Simulation summary

formula & symmetry & system & theory & result \\
\hline
trigonal YScInN3 & No. 156 & -3% (0001) biaxial strain & r²SCAN & E(ε) − E(0) 33.32 meV per atom; average in-plane stress (tensile positive) -14.14 GPa \\
rhombohedral Ag2Zn3 & No. 166 & - & r2SCAN+D3(BJ) & near-Fermi-level density of states (DOS, window half-width ≈ 0.2 eV) 0.211 states/eV per atom \\
Ti3Zn2Al & P4/mmm & - & SOGGA & V/N 15.1 Å^3/atom \\
rhombohedral Ba2SrMn2O8 & No. 166 & +0.75% (0001) biaxial strain & HSE12 & V/N 15.2 Å^3/atom \\